Compound	Symmetry	Case	Functional	Remark	Result
cubic MgZrIrMn	F-43m, no. 216	-	DFT-PBEsol	-	bulk modulus B 126 GPa
tetragonal TaRhCoZn	I-4m2, no. 119	at 20 GPa	DFT-PBEsol	without LO-TO splitting	highest Γ-point phonon frequency 265 cm^-1